DFT-LDA gives ZrTi<sub>3</sub>NbN<sub>5</sub> (space group I4mm) (remark: doubtful: it includes the strain energy of another functional's geometry) a heat of formation of -2.0 eV per atom.
PET-MAD-S 1.6 (machine-learned potential) predicts that Li<sub>4</sub>AsF (space group R-3m) has a heat of formation of -1.4 eV per atom.
MS2 gives Y<sub>2</sub>AlBN<sub>4</sub> (space group Pm) (remark: doubtful: it includes the strain energy of another functional's geometry) a heat of formation of -1.2 eV per atom.
DFT-LDA predicts that Cs<sub>4</sub>AlVP<sub>4</sub> (space group I222) has a heat of formation of -0.6 eV per atom.